Simulation summary

| Formula | Symmetry | System | experiment | Theory | Remark | Result |
|---|---|---|---|---|---|---|
| Ti2Si2MoC5 | R3m | neutral Ti-on-Si antisite (site 2 of 2), 40-atom cell | - | GGA-PBEsol | - | N(E) within ~0.4 eV of E_F 0.319 states/eV per atom |
| orthorhombic Bi1 Pd14 Pt1 | #38 | - | - | MS-PBEl | - | N(E) within ~0.4 eV of E_F 1.456 states/eV per atom |
| C54 TiGe2 | - | (010)-oriented surface, 10.7 Å film | - | r²SCAN | - | surface energy γ 1.32 J/m^2 |
| orthorhombic SiSe2 | - | Mn_Si, 1 in 12 | - | rVV10 | - | theoretical energy of the lowest unoccupied state relative to the highest occupied state 0.574 eV |
| tetragonal Ag5 Pt4 | #139 | Cu_Pt, 1 in 12 | - | r2SCAN+SOC | - | N(E) within ~0.4 eV of E_F 0.540 states/eV per atom |
| cubic Ag1 In1 Pd1 Zn1 | #216 | Au_Zn, 1 in 8 | - | vdW-DF2 | doubtful: it includes the strain energy of another functional's geometry | ΔE_sub -0.10 eV |
| orthorhombic Cs1 Hg2 Se4 Tl1 | #23 | - | - | HSE06 | - | lowest photon energy hν with α ≥ 10 μm⁻¹ 2.759 eV; reflectance at 589 nm 21.97 %; refractive index n (λ = 589 nm) 2.764; imaginary part of the refractive index at 589 nm 0.006; refractive index n (λ = 193 nm) 1.680; imaginary part of the refractive index at 193 nm 1.237 |
| cubic Ba1 O6 Ru1 Sr1 Ti1 | #216 | - | - | GGA-PBEsol | - | longitudinal sound speed in the polycrystalline material 7.133 km/s; aggregate shear-wave velocity V_S 4.024 km/s; θ_D^el 579.3 K |
| trigonal Ag2 In3 La3 Rh1 | #157 | neutral v_Ag, 27-atom cell | - | GGA-PBEsol | - | N(E) within ~0.4 eV of E_F 0.892 states/eV per atom |
| orthorhombic B4 Nb1 Ti2 | #71 | Zr_Nb, 1 in 5 | - | r²SCAN | - | cell length a 3.069 Å; unit-cell edge length b 3.308 Å; cell length c 13.84 Å; average bond length at the dopant site (12 nearest neighbors) 2.472 Å; relative change in volume per atom 1.105 % |
| Pt4NiAlCo4 | Cmmm | - | - | EAM (force field) | - | θ_D^el 287.6 K |
| monoclinic Bi2 Cs1 Rb1 S4 | #5 | (100)-oriented surface, 11.8 Å film | - | mBEEF | - | ionization energy 5.28 eV |
| PtSn2 | P21/c | (010) surface, 9.9 Å film | - | HSE06 | - | theoretical band gap 0.00 eV |
| triclinic Mo2 Nb2 S5 Se3 | #1 | - | - | r²SCAN | - | N(E) within ~0.4 eV of E_F 0.534 states/eV per atom |
| tetragonal Ga3 In1 P2 Sb2 | #115 | B_Ga (next to 4 Sb), 1 in 12 | - | HSE06 | - | ΔE_sub 1.55 eV |
| FePd3Au | C2/c | neutral Fe vacancy, 30-atom cell | - | r²SCAN | - | N(E) within ~0.4 eV of E_F 0.675 states/eV per atom; spin polarization near the Fermi level -47.10 %; cell spin magnetic moment 21.3 Bohr magnetons; largest single-site spin moment (m_max) 3.579 Bohr magnetons |
| tetragonal Fe2 V1 Zn3 | #123 | - | - | GGA-PBEsol | - | magnetization M 0.77 μ_B/atom |
| orthorhombic Fe1 Ru1 Si1 | #63 | - | - | HSE06 | - | magnetization M 0.99 μ_B/atom |
| tetragonal Al2 Mg1 Se4 | #111 | As_Se, 1 in 16 | - | AM05 | - | cell spin magnetic moment 0.999 Bohr magnetons; largest single-site spin moment (m_max) 0.333 Bohr magnetons |
| rhombohedral Bi2 Ca1 O6 Sn1 | #146 | neutral He_i, 40-atom cell | - | TPSS | - | theoretical largest gap near E_F 3.245 eV; theoretical energy of the lowest unoccupied state relative to the highest occupied state 3.245 eV |
| orthorhombic Br3 Cl1 Li8 O2 | #38 | - | - | MACE-MPA-0 (machine-learned potential) | - | atomic volume 15.2 Å³/atom |
| BaSr2TeS2 | Cc | - | - | GAM | doubtful | electron band mass 0.46 mₑ |
| tetragonal Ba2 Fe1 O6 Ta1 | #123 | neutral v_O (next to 1 Fe and 1 Ta), 30-atom cell | - | GGA-PBEsol | not the ground state | N(E) within ~0.4 eV of E_F 0.229 states/eV per atom; spin polarization near the Fermi level -61.62 %; cell spin magnetic moment 10.81 Bohr magnetons; largest single-site spin moment (m_max) 3.375 Bohr magnetons |
| trigonal Co8 Nb3 Ta1 | #156 | - | - | GGA-PBEsol | - | N(E) within ~0.4 eV of E_F 1.448 states/eV per atom; spin polarization near the Fermi level -5.47 %; largest single-site spin moment (m_max) 0.458 Bohr magnetons |
| Pd | Fm-3m | (111) surface, 4.5 Å film | Pd (fcc, Fm-3m): mean surface energy 2.1 J/m² | LDA | doubtful: it includes the strain energy of another functional's geometry | surface energy γ 1.91 J/m^2 |
| cubic Mg1 Sn1 Sr2 | #225 | (110)-oriented surface, 8.5 Å film | - | GGA-PBEsol | - | surface energy γ 0.60 J/m^2 |
| half-Heusler TiPdGe | - | neutral v_Ti, 48-atom cell | - | HSE06 | doubtful: the run may have ended in a false, metastable or unconverged electronic or spin state | theoretical largest gap near E_F 0.312 eV; theoretical energy of the lowest unoccupied state relative to the highest occupied state 0.000 eV; largest single-site spin moment (m_max) 0.128 Bohr magnetons |
| CaYRhGa | Amm2 | Pb substituting for Ga, 14.3% Pb | - | HSE06 | - | N(E) within ~0.4 eV of E_F 0.568 states/eV per atom |
| hexagonal Al3 Ge2 Mg3 Pt1 | #189 | Si_Ge, 1 in 6 | - | HSE06 | - | ΔE_sub 0.25 eV |
| rhombohedral Cs1 La1 S1 Te1 | #160 | (11-20)-oriented surface, 4.5 Å film | - | r²SCAN | - | ionization energy 4.82 eV |
| Al2 Ni1 Pt1 | - | thin (110)-oriented layer, about 8 Å thick, with Ti for the outermost Al | - | GGA-PBEsol | doubtful | N(E) within ~0.2 eV of E_F 0.672 states/eV per atom |
| orthorhombic Ba2 Cu1 O3 | #71 | Mo_Cu, 1 in 5 | - | PET-OMAD-S (machine-learned potential) | - | ΔE_sub -1.67 eV |